First-principles data

Task: estimate the HSE result for ordered CsAuSe0.5Te0.25S0.25 (Imm2, No. 44).
Answer: formation energy per atom -0.84 eV atom⁻¹

Task: estimate the r²SCAN result for YNi4Ge (Cmmm, No. 65).
Answer: formation energy per atom -0.49 eV atom⁻¹